First-principles data

According to r²SCAN, B-site C (C$_\text{B}$) in a sheet of BSe (substitution level 1/32) has a length of lattice vector a of 3.264 angstrom, an out-of-plane distance between the outermost atoms of 3.527 angstrom, an average nearest-neighbor distance at the doped site of 1.591 angstrom and a relative variation of the area per atom of 0.123 %.
At the r²SCAN level, a neutral Pd-site vacancy (V$_\text{Pd}$) (site 3 of 3) in La$_{2}$Pd$_{4}$As$_{3}$P (space group P$\bar{4}$m2) (relative to the pure elements, supercell of 40 atoms) shows a defect formation energy of 1.5 eV.
According to r²SCAN, a (100)-oriented MgAg$_{2}$Cu surface (space group I$\bar{4}$m2) (thickness t = 3.9 Å) has a mean nearest-neighbour (NN) spacing of 2.648 angstrom, a slab thickness between the outermost nuclei of 2.457 angstrom and a shortest interatomic distance d$_{min}$ of 2.593 angstrom.
At the PBEsol level, the (001) surface of scheelite-type KTcO4 (space group I41/a) (6.3 Å film) shows a surface energy of 0.1 J/m2.
At the PBEsol level, Y-site Sc (Sc$_\text{Y}$) in Y$_{3}$MnAl$_{3}$Si$_{2}$ (space group P$\bar{6}$2m) (substitution level 1/9) (remark: not the ground state) shows a substitution energy E$_{sub}$ of 0.2 eV.
According to r²SCAN, a neutral Ga-on-Al antisite in MgZnGa2Al2O8 (space group Imm2) (28-atom cell, from the pure elements) has a defect formation energy of 3.2 eV.
At the HISS level, Al-site Co (Co$_\text{Al}$) in 2H-CuAlO$_{2}$ (substitution level 1/8) shows a theoretical largest eigenvalue gap in the neighborhood of the Fermi level of 3.452 eV and a theoretical ε(lowest unoccupied) − ε(highest occupied) of 3.452 eV.
According to HSE06, a (100)-oriented Au$_{5}$Ag$_{2}$Cu surface (space group I4/mmm) (thickness t = 8.0 Å) (remark: doubtful) has an E$_{vac}$ − E$_{F}$ of 4.5 eV.
According to HSE06+D3(BJ), a neutral native Ta interstitial (Ta$_\text{i}$) in TaPtTe$_{5}$ (space group P2$_{1}$/m) (28 atoms per supercell) has a density of states N(E) averaged over approximately E$_{F}$ ± 0.4 eV of 0.246 states/eV per atom.
According to r²SCAN, a (010)-oriented Ca$_{2}$Pd$_{2}$Ga surface (space group C2/c) (thickness t = 11.3 Å) has a mean nearest-neighbour (NN) spacing of 2.685 angstrom, a slab thickness between the outermost nuclei of 10.03 angstrom and a shortest interatomic distance d$_{min}$ of 2.464 angstrom.
At the DD-RSH-CAM level, Cd-site Nb (Nb$_\text{Cd}$) in Cu$_{2}$CdSiS$_{4}$ (space group Pmn2$_{1}$) (substitution level 1/4) shows a theoretical ε(lowest unoccupied) − ε(highest occupied) of 1.269 eV, a net spin magnetization integrated over the cell of 1 μB and a maximum local spin moment of 0.684 μB.
According to MS-PBEl, ZrTa$_{2}$MoSiGe (space group C2) has a density of states N(E) averaged over approximately E$_{F}$ ± 0.4 eV of 0.671 states/eV per atom.
According to LDA+SOC, a sheet of LaPtI (space group P-3m1) (1 layer) has an ionization potential of 5.3 eV.
According to PBEsol, a neutral B-site vacancy (V$_\text{B}$) (next to 2 N) in B$_{3}$NPAs (space group Cm) (relative to the pure elements, supercell of 24 atoms) has a defect formation energy of 1.8 eV.
According to PBEsol, TaCu$_{2}$ (space group P6/mmm) has an elastic constant C$_{13}$ of 106.8 GPa, an elastic constant C$_{33}$ of 391.4 GPa, an elastic constant C$_{44}$ of 57.89 GPa, a Poisson's ratio (Voigt–Reuss–Hill average) of 0.301, a polycrystalline P-wave velocity of 4.974 km/s and a transverse wave speed c$_{T}$ in a polycrystalline solid of 2.654 km/s.
At the r²SCAN level, Ti-site Hf (Hf$_\text{Ti}$) in C11b Ti$_{2}$Pd (substitution level 1/18) shows a density of states N(E) averaged over approximately E$_{F}$ ± 0.4 eV of 0.690 states/eV per atom.
At the HSE06 level, La-site Y (Y$_\text{La}$) (next to 1 Sn and 5 Te) in La$_{5}$SnTe$_{4}$ (space group I4/m) (substitution level 1/15) shows a density of states N(E) averaged over approximately E$_{F}$ ± 0.4 eV of 0.436 states/eV per atom.
According to LAK, CdMn$_{2}$Br$_{6}$ (space group P$\bar{3}$1m) has a maximum local spin moment of 4.520 μB.
At the PBEsol level, a neutral Ni vacancy in RhPtNiAl3 (space group P4mm) (24-atom cell, from the pure elements) (remark: doubtful) shows a defect formation energy of 1.2 eV.
At the EAM (force field) level, the (110) surface of TaPt (space group P4/nmm) (11.8 Å film) shows a surface energy of 2.0 J/m2.
According to AM05, the (001) surface of TlTaSe3 (space group Pnma) (7.4 Å film) (remark: doubtful: it includes the strain energy of another functional's geometry) has a surface energy of 0.1 J/m2.
At the PBEsol level, a neutral Ca-site vacancy (V$_\text{Ca}$) (14-fold site) in Ca$_{3}$Au$_{4}$Sn (space group R$\bar{3}$m) (32 atoms per supercell) shows a density of states N(E) averaged over approximately E$_{F}$ ± 0.4 eV of 0.366 states/eV per atom.
According to HSE06, a (11$\bar{2}$0)-oriented CsFeGaF$_{6}$ surface (space group P312) (thickness t = 10.8 Å) has a mean nearest-neighbour (NN) spacing of 1.992 angstrom, a slab thickness between the outermost nuclei of 10.48 angstrom and a shortest interatomic distance d$_{min}$ of 1.764 angstrom.
According to vdW-DF3-opt2, the (101) surface of Sc3CuAl2 (space group P4/mmm) (6.1 Å film) has a density of states N(E) averaged over approximately E$_{F}$ ± 0.2 eV of 0.908 states/eV per atom.